DFT results

aqueous [Pb(CH2N5)(H2O)4]⁺ (roughly square pyramidal, singlet, ligand bound by 1 ring N; ligand, in any protonation state: 5-aminotetrazolate) was studied in ωB97M-V/SMD//B3LYP-D4 with no outer waters, where its Wiberg bond order between lead and the coordinated ring nitrogen equals 0.38, its minimum lead–water Wiberg bond index equals 0.20 and its maximum lead–water bond order (Wiberg) equals 0.22.